DFT results

crystal; symmetry; case; method; ⁶⁹Ga quadrupole coupling constant [MHz]; asymmetry parameter η; atomic spin population (Voronoi partitioning) [electrons]; site-projected net spin of s character (PAW sphere) [electrons]; p contribution to the site's PAW-sphere spin magnetisation [electrons]; d-projected spin magnetization within the atom's PAW sphere [electrons]
wurtzite GaN; P63mc; Al on Ga's site next to interstitial N, charge +1, spin 1, about Cs symmetry, nucleus: Ga with 4 N at 1.96 Å, 2.92 Å from the atom with the most spin; DFT-HSE06; 2.58; 0.56; 0.002; -0.001; -0.001; 0.001